Simulation summary

Q: What does HSE06-D3(BJ) on r2SCAN+rVV10 geometries give for an antiparallel bilayer of GaSe-type AlSe on GaSe in AbbA CbbC stacking (stacking sequence read from the bottom up, capital letters denote anions, lattice-matched by strain) (remark: not checked against measurements; sensitive to the layer spacing, which this method didn't relax)?
A: The ΔE relative to AbbA BaaB stacking is -1.36 meV per unit cell.

Task: estimate the DFT-PBEsol result for scandium and vanadium co-doped tetragonal-phase HfO₂ (P42/nmc), at 6.25% and 6.25% of cation sites, respectively (0 GPa, Hf₂₈Sc₂V₂O₆₄ quasirandom supercell, single configuration) (remark: the same calculation in r2SCAN+rVV10 missed its lab check; the tetragonal cell is distorted, and is tetragonal only on average; the cell is held, and may deform if free).
Answer: mean static relative permittivity at constant strain 55.9, lowest principal low-frequency permittivity at constant strain, electronic plus ionic 22.9, intermediate principal static dielectric constant at constant strain 46.6 and largest principal static dielectric constant at fixed strain 98.3

Task: estimate the RPBE//rev-vdW-DF2 result for the reaction Ru(EtCp)2* → Ru(EtCp)* + (EtCp)* on Al-terminated RuAl(100) precovered with 13.6 H per nm² (A = 1.61 nm²) (remark: any barrier to entering the layer is left out; DFT didn't follow the whole path).
Answer: apparent activation energy relative to the gas-phase reactant 1.58 eV

Task: estimate the RPBE on rescaled r2SCAN geometries result for a freestanding NW (wire axis ∥ [100], D = 1.01 nm) of TiAl (space group P4/mmm, no. 123) (indices of the four-atom cell, 20 atoms per repeat (Al₁₀Ti₁₀), 300 K, axial current) (remark: not checked against measurements).
Answer: ballistic quantum conductance at ΔE_F = -0.2 eV 3.14 G₀, ballistic quantum conductance at ΔE_F = -0.1 eV 3.35 G₀, ballistic quantum conductance at ΔE_F = +0.1 eV 2.90 G₀ and ballistic quantum conductance at ΔE_F = +0.2 eV 3.29 G₀

Task: estimate the DFT-r2SCAN result for N at a substitutional site complexed with Sn at a substitutional site in Ge-I (at the experimental lattice parameters, charge state 0, C_3v symmetry).
Answer: average N–Ge bond length (3 bonds of the defect N, 64-site supercell, single k-point) 2.112 angstrom and total spin moment m_spin 1 μB

Q: What does DFT-HSE06 give for a gallium dangling bond back-bonded to three N atoms with an O atom added, near the interface of Al₂SiO₅ on GaN(0001) (0.8 Å deep in GaN, interface 1, Ga-face (0001) GaN/Al₂SiO₅) (remark: one site in one model; shallow levels aren't counted; a lower structure may be missing; the passivant also bonds to other atoms; includes a wider rearrangement of the stack)?
A: The preferred charge state in the p-type limit (Fermi level at the GaN VBM) is 1 e and the equilibrium charge state with E_F at the conduction band edge of GaN is -1 e.

Q: What does CCSD(T)//ωB97X-D3(BJ) give for the gas-phase dissociation Ni(MeCp)F → Ni(MeCp) + F (remark: not checked against measurements)?
A: The bond strength (BDE, 0 K) is 5.29 eV.

Q: What does rev-vdW-DF2 give for the reaction AlH(N(CH3)2)2* → Al(N(CH3)2)2* + H* on Al-terminated Ni2Al3(10-11)?
A: The Al-H bond length in the transition state (breaking bond) is 2.90 angstrom, the TS imaginary mode frequency with a frozen slab (absolute value) is 477 1/cm, the net Bader charge on the adsorbate in the activated complex is -1.81 e and the ZPE correction to the forward barrier is -0.07 eV.

Task: estimate the transition-state theory with Eckart tunneling on r2SCAN-D4//ωB97X-D3(BJ) result for the gas-phase conversion of RhClF₅ to RhCl₂F₄ via protonolysis by HCl with release of HF (remark: the same calculation in ωB97M-V missed its lab check on rates; in ωB97M-V at 300 °C it's limited by collisions, so only an upper bound; overstated, as the saddle lies below the reactants; another path may be far faster).
Answer: log₁₀ of the second-order rate constant (cm³ molecule⁻¹ s⁻¹) in the infinite-pressure limit at 100 °C -15.9, log₁₀ of the second-order rate constant (cm³ molecule⁻¹ s⁻¹) in the infinite-pressure limit at 200 °C -15.1, log₁₀ of the second-order rate constant (cm³ molecule⁻¹ s⁻¹) in the infinite-pressure limit at 300 °C -14.5 and log₁₀ of the second-order rate constant (cm³ molecule⁻¹ s⁻¹) in the infinite-pressure limit at 400 °C -14.1

Task: estimate the PBEsol ΔSCF on r2SCAN+rVV10 geometries result for a Cl atom (bonded to Zr; one of 4 alike) of intact adsorbed ZrCl4 on a-Si₂N₂O with 1.7 NH₂/nm², 3.4 OH/nm² and 3.4 NH/nm² (surface concentration Γ = 0.85 nm⁻²) (remark: its lab check passed, but had no case like this; one small patch, and a learned potential made the glass; the surface is metastable, as it has a lower form).
Answer: Cl 2p3/2 binding energy (referenced to the vacuum level of the adsorbate-free surface, calibrated to one measured line) 203.64 eV

Q: What does ωB97X-D3(BJ) give for the gas-phase protolysis IrCl3 + (CH3)2NNH2 → Ir(CH3N(CH3)NH)Cl2 + HCl?
A: The entropy of activation along the spin-triplet route from free reactants at 298 K (1 bar standard state) is -188.3 J/(mol K) and the zero-point vibrational energy (ZPVE) contribution to the enthalpy of activation from the isolated reactants on the triplet surface is -7.6 kJ mol⁻¹.

Q: What does r2SCAN with a full core hole give for an O atom (neighbours Ga at 1.85 Å (which has 4 O), Ga at 1.91 Å (5 O), Ga at 1.97 Å (4 O)) in In-Ga-O in the amorphous phase (In:Ga at. ratio 1:5) (no defects, quench #2, broadening = 1 eV, energy calibrated to expt. ZnO peak) (remark: not checked against measurements; a learned potential made the glass)?
A: The O K-edge peak absorption cross section (single peak) is 1.38 Mb.

Q: What does DFT-HSE06 give for Cu replacing Zn complexed with Mg replacing Zn in zincite (ZnO) (charge 0, spin 1/2, about C1 symmetry, nucleus: Mg with 4 O at 1.95 to 1.97 Å, part of the defect, 3.24 Å from the atom with the most spin) (remark: the isotropic part lacks core polarization)?
A: The isotropic part of the ²⁵Mg hyperfine tensor is 0.23 MHz and the ²⁵Mg axial hyperfine parameter b (A∥ = a + 2b) is -0.13 MHz.

Task: estimate the optB86b-vdW on r2SCAN geometries result for Sc diffusion by exchange with a vacancy in NbAl₃ (space group I4/mmm, no. 139) (Al-site substitutional–vacancy pair, vacancy also on the Al site) (remark: not checked against measurements).
Answer: solute–vacancy binding energy (positive = attractive) 0.01 eV

Task: estimate the HSE06 on r2SCAN+rVV10 geometries result for GaN (wurtzite), Li content 4.17% and Ti content 8.33% of cation sites (unstressed, one Ga₄₂Ti₄Li₂N₄₈ SQS, uniform polarity inversion across the flat-layer hexagonal state) (remark: not checked against measurements).
Answer: ferroelectric switching barrier 379.4 meV per formula unit

Q: What does DD-PBE0 give for H interstitial in amorphous Sn-Zn-O (Sn:Zn = 1:1) (Fermi energy at E_C, chemical potential set by ½H₂) (remark: a learned potential made the glass; not checked against measurements)?
A: The standard deviation over samples of the formation energy at the most stable site, charge +1 is 0.10 eV and the standard deviation of the per-sample minimum formation energy over sites for q = -1 (non-hydride configurations excluded at q = -1) is 0.17 eV.

Q: What does r2SCAN+rVV10 on rescaled r2SCAN geometries give for the bound Cl–vacancy pair, with the vacancy on the Ti site, in Ti₅Si₃ (space group P6₃/mcm, no. 193) (energetically favoured Ti site, Cl bonded to 5 Ti, with vacancy creation, Cl₂ gas as Cl source, pure Ti as reservoir for the removed atom) (remark: not checked against measurements; a site further from the vacancy may bind it more)?
A: The solution energy E_sol excluding zero-point energy is 0.99 eV and the solution energy including r2SCAN zero-point energy is 1.03 eV.

Q: What does DFT-PBEsol give for the band of the O-H stretch of OH bonded to Al (one mode per cell) at the reacting site after the step O-H* + HfCl4 → O-HfCl3* + HCl on AlN(101̄0) fully covered with Al–OH and N–H groups (one adsorbate per top-layer Al or N) (simulation cell of 0.9 nm²) (remark: not checked against measurements; the product may have lower forms)?
A: The IR band intensity per simulation cell (electric field along the surface normal) is 24 km/mol.

Q: What does HSE06 ΔSCF give for a Hf atom (bonded to 6 O at 1.97 to 2.17 Å; 4.0 Å from the defect's centre; 3.3 Å into the amorphous Hf0.5Zr0.5O2 from the interface) at interstitial H (charge -1; 3.0 Å into the amorphous Hf0.5Zr0.5O2 from the interface) in a stack of a-Hf₀.₅Zr₀.₅O₂-coated a-SiO₂ (remark: atoms' shifts narrowly missed their lab check; one small model of the interface; the frozen core made Hf's shifts 21% too large in test molecules)?
A: The Hf 4f core-level shift (CLS) referenced to the same atom in the defect-free cell is -0.12 eV.

Task: estimate the DFT-r2SCAN result for a Ga atom (bonded to 4 O; 3.59 Å from the defect) at interstitial H (charge -1; as H on metal; nearest metals Zn at 1.7 Å, Zn at 1.7 Å, Ga at 2.5 Å, Ga at 3.1 Å and Ga at 3.3 Å) in Ga-Zn-O in the amorphous phase (Ga:Zn at. ratio 2:1) (remark: such values missed their lab check; a learned potential made the glass; usually not the lowest form at this charge; includes a lasting rearrangement of the glass).
Answer: ⁷¹Ga quadrupolar coupling constant C_Q -6.5 MHz and EFG asymmetry parameter η 0.58

Task: estimate the PBE0-D3(BJ)//ωB97X-D3(BJ) result for the gas-phase dissociative electron attachment e⁻ + InCl2(hfac) → InCl(hfac)⁻ + Cl (hfac: hexafluoroacetylacetonato) (remark: not checked against measurements).
Answer: thermochemical reaction threshold ΔE(0 K) 0.36 eV

Task: estimate the DFT-r2SCAN result for Gd replacing Zr in Pb₂ZrTiO₆ (space group R3m, no. 160) (remark: this charge state isn't settled).
Answer: nearest-neighbor Gd-O distance (charge state +1) 2.14 angstrom, displacement of Gd from the lattice site in charge state +1 0.30 angstrom, nearest-neighbor Gd-O distance (charge state -1) 2.15 angstrom and displacement of Gd from the lattice site in charge state -1 0.18 angstrom

Q: What does DFT-r2SCAN give for beryllium-doped germanium (Fd-3m) with a substitutional dopant concentration of 6.8×10²⁰ cm⁻³ (1.56 at.%) (ordered neutral dopants, r2SCAN lattice parameters of the pristine host, site symmetry -43m) (remark: not checked against measurements)?
A: The ⟨d_NN⟩ around Be is 2.265 angstrom, the Be off-center displacement is 0.00 angstrom and the average distance from the original host atom to its nearest neighbors before substitution is 2.458 angstrom.

Q: What does PBE0-D3(BJ)//ωB97X-D3(BJ) give for the reactant complex of the gas-phase ligand exchange InF3 + Ga(CH3)3 → In(CH3)F2 + Ga(CH3)2F (singlet) (remark: not checked against measurements)?
A: The relative enthalpy at 298 K (vs. separated reactants) is -65.2 kJ mol⁻¹.

Q: What does DFT-HSE06 give for interstitial O in amorphous In2O3 (at a site where it rests at charge 0 as a peroxide ion, with O bonded to In at 2.12 Å, In at 2.20 Å, and O bonded to In at 2.17 Å, In at 2.21 Å) (remark: a learned potential made the glass; not checked against measurements, and a related check on crystals missed; the RPA puts such levels lower in energy; one site in one model; includes a lasting rearrangement of the glass)?
A: The trap depth E_c − E_t (0/2-) is 0.66 eV.

Q: What does DFT-r2SCAN give for an O atom (neighbours Ga at 1.91 Å (which has 3 O), Zn at 2.01 Å (4 O), Zn at 2.09 Å (4 O), Zn at 2.11 Å (4 O); 3.04 Å from the defect) at an O vacancy holding one H (charge 0; as H on metal; the missing O was bonded to 1 Ga and 2 Zn; nearest metals Ga at 1.6 Å, Zn at 1.9 Å, Zn at 1.9 Å, Zn at 2.9 Å and Ga at 3.2 Å) in amorphous Ga-Zn oxide (Ga:Zn = 1:5) (remark: a learned potential made the glass; it may ionize in a larger cell; this form is never the stable one in HSE06)?
A: The s-projected atomic spin population (PAW sphere) is 0.006 electrons and the p contribution to the atom's net spin in its projector augmented-wave (PAW) sphere is 0.055 electrons.

Task: estimate the PBEsol on HSE06 geometries result for Cl replacing O complexed with the F interstitial in monoclinic ZrO₂ (charge -1, spin 1/2, on the O site with 3 Zr at a mean 2.09 Å, about C1 symmetry, nucleus: O with 4 Zr at 2.13 to 2.23 Å, 2.17 Å from the atom with the most spin).
Answer: isotropic hyperfine parameter a for ¹⁷O 1.60 MHz, ¹⁷O dipolar hyperfine coupling T (A∥ = a_iso + 2T) -2.54 MHz, e²qQ/h for ¹⁷O -0.83 MHz and Voronoi spin population of the atom 0.033 electrons

Q: What does RPBE give for an ordered alloy with Bi on 1 of 8 As sites in GaAs (space group F-43m) (neutral Ga8As7Bi cell of symmetry F-43m, in tension along [111], other stresses relaxed) (remark: not checked against measurements; earlier instabilities weren't tested)?
A: The ideal tensile strength (ITS, first local maximum in true stress) is 8.25 GPa, the critical engineering strain ε_c at peak tensile stress is 13.6 % and the change in ideal tensile strength relative to the pure host is -13.7 %.

Q: What does PBEsol on r2SCAN geometries give for the recoil ejection of CuI from the surface of (111) surface of copper, initially bare, with 4.6 iodine atoms added per square nanometer (kick along the outward normal to the group CuI as a whole with ligands that it shared with its neighbours, which has 9 Cu-Cu and 2 I-Cu bonds to the surface and whose Cu lies 2.22 Å below the highest atom, 0.66 nm² cell at 0 K) (remark: the same calculation in r2SCAN missed its lab check on differences between elements' cohesive energies)?
A: The energy cost of removing a neutral CuI group with both fragment and surface held rigid is 5.01 eV.

Q: What does ωB97X-D3(BJ) give for the gas-phase protolysis RuO(OH)F3 + H2O → RuO(OH)2F2 + HF?
A: The singlet TS entropy relative to isolated reactants (T = 298 K, p = 1 bar) is -166.8 J/(mol K) and the zero-point energy of the singlet transition state relative to the separated reactants is 2.4 kJ mol⁻¹.

Task: estimate the r2SCAN+rVV10 with HSE06 band edges result for K replacing Pb in B1 PbSe (atoms exchanged with reservoirs of the pure elements) (remark: not checked against measurements).
Answer: defect formation energy at mid-gap -1.31 eV and most stable charge state with the Fermi level at midgap -1 e

Q: What does DFT (LDA) give for single-layer AgSbP₂S₆ with the CuInP₂S₆ structure (relaxed from a polar initial structure) (remark: not checked against measurements; another form is lower than the polar one)?
A: The vacuum-aligned VBM (upper-side vacuum) is -5.873 eV and the E_CBM w.r.t. the vacuum above the top surface is -4.224 eV.